Calculations on an isolated pair of neutral Mn and Au atoms (lowest electronic state found, classical scattering by the repulsive part of the potential, Mn striking Au at rest, by laboratory energy) with scalar-relativistic r2SCAN (remark: not checked against measurements) yield a nuclear stopping cross section at 128 eV of 192 eV Å², a nuclear stopping cross section at 384 eV of 364 eV Å², a nuclear stopping cross section at 1279 eV of 694 eV Å² and a nuclear stopping cross section at 3837 eV of 1150 eV Å². With r2SCAN meta-GGA, we obtain for an O atom (bonded to 1 In, 1 Ga and 2 Zn; to 1 Ga and 2 Zn without the defect; 2.81 Å from the defect) at interstitial H (charge -1; as a hydroxyl; nearest metals Ga at 2.6 Å, Ga at 2.6 Å, Zn at 3.1 Å, Zn at 3.1 Å and Zn at 3.2 Å) in amorphous InGaZnO$_4$ quenched at 3 K/ps (remark: such values missed their lab check; a learned potential made the glass; metals trap two of the electrons, and in HSE06 such forms are almost never as stable as charge +1; includes a lasting rearrangement of the glass; the sign means little, as η is near 1) a nuclear quadrupole coupling constant C_Q of ¹⁷O of 2.35 MHz and an asymmetry parameter η of the electric field gradient tensor of 0.94. With DD-PBE0 on HSE06 geometries, we obtain for an In substitutional paired with the vacancy in diamond cubic silicon [#227] (charge -2, spin 1/2, about C2h symmetry) a total spin population on the In atoms of 0.00 electrons and a total spin population on the Si atoms of 1.00 electrons. With HSE06 ΔSCF on r2SCAN+rVV10 geometries, we obtain for a Si atom (in Cl3Si; bonded to 3 Cl, and to O of the surface) of the adsorbed product of the step O-SiMe3* + SiCl4 → O-SiCl3* + SiMe3Cl (earlier: SiMe3(NMe2) binds at O-H and loses NMe2 as HNMe2) on low-cristobalite SiO$_2$ (101) facet terminated by single silanols at 4.9/nm² (coverage 0.61 per nm²) (remark: not checked against measurements; the product may have lower forms) a ΔBE(Si 2p3/2) vs. gas-phase SiCl$_4$ (reference Si bonded to 4 Cl) of -0.62 eV. Calculations on the initial uptake of MoCl5 after the inhibitor 1,2,4-triazole (100 Pa; a layer with a one-molecule gap in each cell wherever it stays) on bare Mo(110) against amorphous Si$_3$N$_4$ having 4.3 NH$_2$ and 4.3 NH sites per nm² (precursor at 10 Pa) with transition-state theory on optB88-vdW//r2SCAN+rVV10 (no better than guessing on published processes) (remark: r2SCAN+rVV10 missed its lab check on sticking probabilities; first steps on ideal surfaces, not a film's selectivity; one patch of a glass that a learned potential made; the slab has a lower form; this approach missed its lab check on selectivity; uptake on Mo(110) may be too high; uptake on Si3N4 may be too high) yield a log10(R_Mo(110)/R_Si$_3$N$_4$) for uptake at 250 °C of 0.0, a log10(R_Mo(110)/R_Si$_3$N$_4$) for uptake at 400 °C of 3.8 and a log10(R_Mo(110)/R_Si$_3$N$_4$) for uptake at 550 °C of 4.0. Calculations on an isolated system of one neutral helium atom and one neutral beryllium atom (lowest electronic state found, classical scattering by the repulsive part of the potential, by centre-of-mass energy) with scalar-relativistic LDA (remark: not checked against measurements) yield a momentum-transport cross section for collisions at 100 eV of 0.539 Å², a momentum-transport cross section for collisions at 300 eV of 0.186 Å² and a momentum-transport cross section for collisions at 1000 eV of 0.0421 Å². With r2SCAN-D4//ωB97X-D3(BJ), we obtain for the gas-phase ion-pair formation e⁻ + Cr(CO)6 → Cr(CO)5⁻ + CO⁺ + e⁻ (remark: not checked against measurements) a minimum energy thermochemically required for the reaction at 0 K of 13.35 eV. With r2SCAN meta-GGA, we obtain for a Zn atom (bonded to 3 O and 1 H; to 3 O without the defect; 1.91 Å from the defect) at interstitial H (charge -1; as H on metal; nearest metals Ga at 1.6 Å, Zn at 1.9 Å, Zn at 2.6 Å, Ga at 2.7 Å and Ga at 3.1 Å) in amorphous multicomponent oxide with In, Ga and Zn cations in a mole ratio of 1:3:6 (remark: not checked against measurements; a learned potential made the glass; usually not the lowest form at this charge; without the cell's charged background, about 0.2 eV higher per unit of positive charge; with the core hole its sign may differ) an initial-state contribution to the Zn 1s binding energy shift from the average over Zn atoms in the defect-free film of 0.17 eV and an initial-state zinc 1s core-electron binding energy minus that of the same atom without the defect of -0.11 eV. With DD-PBE0, we obtain for an O vacancy holding two H in amorphous In-Zn oxide (In:Zn = 5:1) (mean over sites) (remark: a learned potential made the glass; not checked against measurements) a ΔE‡ of the lowest-barrier H hop among metals, defect charge 0 of 0.71 eV. With ωB97M-V/C-PCM//B3LYP-D4, we obtain for the aqueous cleavage of the Si-H bond of Si-H at a corner of a ten-atom cage cut from silicon and capped with H, as on a (111) face (a cluster model of silicon) by OH⁻ (3 further explicit waters, etchant at 1 mol/L, associative path) (remark: this method missed its lab check) a ΔG‡ at 25 °C (maximum rise in G from the reactants or any prior minimum) of 90.7 kJ/mol and a log10 of the per-bond transition state theory rate in s⁻¹ at 25 °C in 1 M etchant of -3.1. With ωB97M-V/SMD//B3LYP-D4, we obtain for Ge-O bond breaking by OH⁻(aq) in GeO$_2$ modeled as a GeCl$_3$-OGeH$_3$ cluster (3 further explicit waters, etchant at 1 mol/L, associative path) (remark: this method missed its lab check) an E$_{el}$(reactant complex) − E$_{el}$(separated reactants) of -25.8 kJ/mol, an electronic energy of TS1 (Ge–O bond formation and H transfer) relative to the separated reactants of -24.7 kJ/mol, an electronic energy of INT1 (adduct) relative to the isolated reactants of -145.6 kJ/mol, an electronic energy of TS2 (Ge–O bond formation) relative to separated reactants of -124.6 kJ/mol, an electronic energy of the addition intermediate Int2 relative to the separated-reactant asymptote of -134.1 kJ/mol and a ΔE$_{el}$ for separated reactants → TS3 (2 H transferred) of -99.1 kJ/mol. With rev-vdW-DF2, we obtain for SiBrCl2 adsorbed on Si/Ti-terminated C54-TiSi2(131) (axes a < b < c) (remark: this method missed its lab check) a formation energy referenced to gas-phase HCl, SiH$_4$, HBr and H$_2$ of -4.62 eV. With HSE06 hybrid DFT, we obtain for a substitutional In impurity at the Hf site paired with an O-site vacancy in monoclinic hafnium dioxide (charge -2, spin 1/2, on the O site with 3 Hf at a mean 2.08 Å, about C1 symmetry, nucleus: O with 4 Hf at 2.13 to 2.26 Å, 2.2 Å from the atom with the most spin) a smallest-magnitude principal value of the ¹⁷O hyperfine tensor of 3.06 MHz, a ¹⁷O principal hyperfine coupling constant (middle by magnitude) of 4.80 MHz, an oxygen-17 hyperfine interaction tensor eigenvalue farthest from zero of -14.5 MHz and a core contribution to the ¹⁷O Fermi contact term of 3.45 MHz. With DD-PBE0 on HSE06 geometries, we obtain for a C-site vacancy in 4H-silicon carbide (4H polytype, charge +1, spin 1/2, on the quasi-cubic site of C, about Cs symmetry, nucleus: Si with 3 C at 1.85 to 1.90 Å, with the most spin) (remark: the isotropic part lacks core polarization) an isotropic hyperfine interaction with the ²⁹Si nucleus of -149 MHz and a silicon-29 dipolar hyperfine coupling constant (A∥ − A$_{iso}$)/2 of -20.7 MHz. With r2SCAN+rVV10, we obtain for one CO2 molecule in amorphous organosilica (SiCOH) with a quarter of its siloxane linkages replaced by Si-CH$_2$-Si (represented by Si$_{32}$C$_{16}$O$_{48}$H$_{32}$) (at one cell's lowest site, centred 2.9 Å from the nearest atom of the undisturbed glass, closest contact O to H 2.66 Å) (remark: not checked against measurements; the glass is a bond-switching model) an incorporation energy relative to the isolated gas species (negative if bound) of -0.41 eV and a zero-point energy (ZPE) contribution to the energy of solution of 0.02 eV. Calculations on an O atom (bonded to 3 In and 1 Zn; 3.23 Å from the defect) at an O vacancy (charge +2; the missing O was bonded to 3 In; nearest metals In at 2.1 Å, In at 2.2 Å, In at 2.3 Å, In at 3.2 Å and In at 3.3 Å) in amorphous multicomponent oxide with In, Ga and Zn cations in a mole ratio of 3:1:1 with LAK on r2SCAN geometries (remark: such values missed their lab check; a learned potential made the glass) yield a nuclear quadrupole coupling constant C_Q of ¹⁷O of -1.59 MHz. Calculations on an In atom (bonded to 6 O at 2.10 to 2.31 Å) in amorphous indium gallium oxide with an atomic In:Ga ratio of 3:1 (defect-free, quenched sample 1) with LAK on r2SCAN geometries (remark: such values missed their lab check, which had only other elements; a learned potential made the glass) yield a quadrupole coupling constant C_Q of ¹¹⁵In of -173 MHz. With transition-state theory on r2SCAN+rVV10, we obtain for the reaction Ru(EtCp)2 → C14H17Ru* + H* (by C-H scission, on the surface's metal atoms; Ru(EtCp)2 = bis(ethylcyclopentadienyl)ruthenium) at a full inhibitor layer of 3-hexyne (bound by hexyne → C6H9* + ½ H2; 2.8 per nm²), less one molecule per cell, on bare TiN(100) (1.78 nm² cell, gas at 10 Pa) (remark: not checked against measurements; its electronic state is in doubt; with estimated vibrations) an Arrhenius activation energy for reaction from the adsorbed state (250 °C) of 1.66 eV, a log10 of the frequency factor for reaction of the adsorbed molecule in s⁻¹ at 250 °C of 13.5, a common logarithm of the forward reaction rate coefficient (per second, from the adsorbed state) at 250 °C of -2.5, a log10(k_−1/s⁻¹) for the reverse step at 250 °C of 5.8 and a log10 of the reaction probability at 250 °C of -11.7. Calculations on the aqueous [Ni(C$_3$H$_4$N$_2$)(OH)(H$_2$O)$_4$]⁺ ion (octahedral, triplet, ligand bound by 1 ring N, protonated at ring N; ligand, in any protonation state: pyrazole) with ωB97M-V/SMD//B3LYP-D4 with 12 explicit outer waters yield a total IAO charge on the outer water molecules of 0.16 e. With HSE06 ΔSCF on r2SCAN geometries, we obtain for a substitutional B impurity at the Ga site paired with interstitial N in wurtzite gallium(III) nitride [#186] (charge -1, atom: N with 1 B at 1.44 Å, 1 N at 1.47 Å and 1 Ga at 2.00 Å, part of the defect) (remark: such values missed their lab check) a ΔE$_B$(N 1s) relative to the perfect crystal of -1.07 eV. Calculations on N on O's site in wurtzite BeO [P63mc] (charge -1, no free-carrier scattering, 1e20 defects/cm³) with HSE06 (partly with r2SCAN force constants) + T-matrix and Boltzmann transport (remark: the same calculation in r2SCAN missed its lab check on dopants that give free carriers; the defect's scattering is probably a little low; the change in the bonds probably reaches beyond the atoms calculated) yield a mean phonon-defect scattering rate τ⁻¹ at a frequency of 3 THz of 0.027 ns⁻¹, a mean phonon-defect scattering rate τ⁻¹ at a frequency of 4 THz of 0.11 ns⁻¹, a mean phonon-defect scattering rate τ⁻¹ at a frequency of 6 THz of 0.75 ns⁻¹, a mean phonon-defect scattering rate τ⁻¹ at a frequency of 8 THz of 2.6 ns⁻¹, a mean phonon-defect scattering rate τ⁻¹ at a frequency of 12 THz of 23 ns⁻¹ and a mean phonon-defect scattering rate τ⁻¹ at a frequency of 16 THz of 21 ns⁻¹. With r2SCAN+rVV10, we obtain for the reaction SiH2* → SiH* + H* (decomposition of an adsorbed fragment; the group's H moves to a surface Si atom that is bonded to its site) bridging neighbouring atoms of two dimers in one row (Ge and Ge) on otherwise uncovered silicon (001) surface with 2×1 periodicity (2.36 nm² cell) (remark: not checked against measurements) a reaction energy into the product at the optimal site identified of -0.46 eV. With HSE06 hybrid DFT, we obtain for a substitutional B impurity at the Si site in sinoite (disilicon dinitride oxide) (charge 0, spin 1/2, about C1 symmetry, nucleus: B with 1 O at 1.45 Å and 3 N at 1.56 to 1.70 Å, part of the defect, 1.7 Å from the atom with the most spin) a ¹¹B quadrupolar coupling constant C$_Q$ of 1.32 MHz, a η$_Q$ of 0.29, a Voronoi spin population of the atom of -0.013 electrons, a s-orbital spin population in the atom's PAW sphere of -0.003 electrons and an atomic p spin population ρ$_p$ (PAW sphere) of -0.012 electrons. With r2SCAN meta-GGA, we obtain for interstitial H in zinc-blende AlAs [F-43m] (charge +1, Cs but nearly C3v symmetry, local vibrational mode: the 4th highest of 6, in a phonon gap) a fractional contribution of the defect's hydrogen atom to the kinetic energy of the mode of 0.40, a mode kinetic energy fraction on Al at 1.82 Å from the defect's H of 0.27, a mode kinetic energy fraction on As at 1.54 Å from the defect's H of 0.09, a mode kinetic energy fraction on the larger contributor of 2 nearby Al atoms of 0.03, a mode kinetic energy fraction on the smaller contributor of 2 nearby Al atoms of 0.03 and an angular deviation from ⟨110⟩ of the motion of the hydrogen atom in the defect of 11 deg. Calculations on a Zn atom (neighbours O at 1.95, 1.97, 2.10, 2.11 and 2.48 Å; nearest metal Zn at 2.85 Å; 4.31 Å from the defect) at interstitial H (charge 0; as H on metal; nearest metals Zn at 1.7 Å, In at 2.0 Å, Zn at 2.7 Å, In at 2.8 Å and Zn at 3.2 Å) in amorphous multicomponent oxide with In, Ga and Zn cations in a mole ratio of 1:1:4 with LAK on r2SCAN geometries (remark: a learned potential made the glass; the structure isn't a minimum in HSE06; the isotropic part lacks core polarization; this form is never the stable one in HSE06) yield a ⁶⁷Zn isotropic hyperfine parameter A$_{iso}$ of -14.6 MHz, a ⁶⁷Zn hyperfine principal value (smallest in magnitude) of -11.4 MHz, a principal ⁶⁷Zn hyperfine coupling constant of intermediate magnitude of -13.2 MHz and a principal ⁶⁷Zn HFCC (largest in magnitude) of -19.1 MHz. With scalar-relativistic Hartree-Fock, we obtain for an isolated system of one neutral helium atom and one neutral osmium atom (lowest electronic state found, relative to the separate atoms) (remark: not checked against measurements) an interaction potential at an internuclear distance of 0.1 Å of 9338.6 eV, an interaction potential at an internuclear distance of 0.125 Å of 6376.6 eV, an interaction potential at an internuclear distance of 0.15 Å of 4549.1 eV, an interaction potential at an internuclear distance of 0.2 Å of 2517.2 eV, an interaction potential at an internuclear distance of 0.25 Å of 1530.2 eV and an interaction potential at an internuclear distance of 0.3 Å of 1002.5 eV. With ωB97M-V//ωB97X-D3(BJ), we obtain for the gas-phase dissociation TaOF3⁺ → TaF3⁺ + O (remark: not checked against measurements) an energy of dissociation at 0 K of 4.25 eV. With r2SCAN+rVV10//rev-vdW-DF2, we obtain for the reaction CH$_3$OH(a) → CH$_3$O(a) + H(a) on δ-Ni$_2$Si(100), Ni termination, b < a < c axis convention (remark: the same calculation in rev-vdW-DF2 missed its lab check) an E$_a$ from the adsorbed reactant of 1.05 eV and an apparent activation barrier, referenced to the gas-phase reactant of 0.06 eV. Calculations on tetragonal YAg$_2$ [#139] with r2SCAN + Boltzmann transport with electron-phonon scattering (remark: this method missed its lab check on Hall coefficients for a constant mean free path) yield an initial slope dρ_H/dB of the ordinary Hall resistivity for B ∥ a at 295 K (negative if electron-like) of -2.89 ×10⁻¹⁰ m³/C, an ordinary Hall coefficient R$_0$ in the low-field limit (T = 295 K, H ∥ c, negative for electrons) of 1.67 ×10⁻¹⁰ m³/C, a direction-averaged ordinary low-field Hall coefficient R$_H$ at 295 K (negative for electrons) of -1.37 ×10⁻¹⁰ m³/C and a phonon-limited Hall mobility at 295 K from direction-averaged transport coefficients of 12 cm²/Vs. Calculations on wurtzite AlN with Mg on 8.33% of the cation sites and Hf on 8.33% of the cation sites ((0001) film at +2% biaxial strain, one quasi-random Al40Mg4Hf4N48 cell, single domain) with DFT-LDA (remark: not checked against measurements) yield a stiffness coefficient C11 of 322 GPa, a stiffness coefficient C12 of 124 GPa, a stiffness coefficient C13 of 120 GPa, a stiffness coefficient C33 of 229 GPa and a stiffness coefficient C44 of 115 GPa. With HSE06 hybrid DFT, we obtain for non-crystalline In-Sn-Zn oxide with In, Sn and Zn in a 4:1:1 molar ratio (remark: a learned potential made the glass; not checked against measurements) a mean m$_n$* of 0.218 m_e. With HISS, we obtain for interstitial Fe in β-Si3N4 [P63/m] (net spin 2 μB at charge 0 and 3 μB at charge -1, in a metastable form at charge 0) (remark: a lower electronic state was found; from an extrapolated curve; such barriers missed their lab check, and real ones can be far lower) a classical h⁺ capture barrier (CCD curve crossing, q$_{initial}$ = -1) of 1.98 eV.